Computed values

## Nb4O5 (space group No. 87)
DFT-PBEsol results
calculated electronic band gap: 0.00 eV

## MoGe2 (space group No. 180), biaxially strained by -1.5% in the (0001) plane
r2SCAN0 results
calculated electronic band gap: 1.17 eV
expt.: unstrained MoGe2 (phase not stated): band gap 0 eV (metallic, no gap)